Computed values

* ($\bar{1}$11) facet of monoclinic HfO$_{2}$ bearing 2.3 terminal and 2.3 bridging hydroxyl (OH) groups per square nanometer, reaction C3H9OSi* + H* → C3H10OSi at a full inhibitor layer of (dimethylamino)trimethylsilane (bound by SiMe3(NMe2) + H* → SiC3H9* + C2H7N; 3.1 per nm²), 1.31 nm² supercell: r²SCAN+rVV10 (remark: this method missed its lab check on layers' densities and losses; a lower path may exist) activation barrier 0.96 eV
* clean TiN(100) surface, reaction C6H4N3* + H2 → benzotriazole + H* at a full inhibitor layer of benzotriazole (bound by benzotriazole → C6H4N3* + ½ H2; 5.0 per nm²), 1.78 nm² supercell: rev-vdW-DF2//r²SCAN+rVV10 (remark: r2SCAN+rVV10 missed its lab check on layers' densities and losses) activation barrier (from the adsorbed state) 0.52 eV, transition-state energy (relative to the separated reactants) 0.39 eV, reaction energy (from the separated reactants to the adsorbed products) -0.07 eV, reaction energy (from the separated reactants to the separated products) 1.65 eV, desorption energy of the gaseous product 1.73 eV